First-principles data

With HISS, we obtain for Cu_Ga point defect close to the interface of amorphous Al2O3 on amorphous InGa3Zn2O8 (0.4 Å into the amorphous InGa3Zn2O8 from interface 1, at a site bonded to 4 O) (remark: one site in one model; a metastable level in HSE06; includes a wider rearrangement of the stack) a Fermi level above the amorphous InGa3Zn2O8 VBM at which charge states +1 and 0 have equal formation energy of 1.73 eV.
Calculations on N on O's site near the interface of amorphous HfO2 on amorphous InGa3Zn2O8 (0.6 Å into the amorphous InGa3Zn2O8 from interface 1, at a site bonded to 1 Ga + 1 Hf + 1 Zn) with HISS (remark: one site in one model; the glass itself may hold the carrier; includes a wider rearrangement of the stack; not converged with the cell's size; an unsure charge correction; the same calculation in HSE06 missed its lab check) yield a Fermi level above the amorphous InGa3Zn2O8 VBM at which charge states +5 and +3 have equal formation energy of 2.86 eV.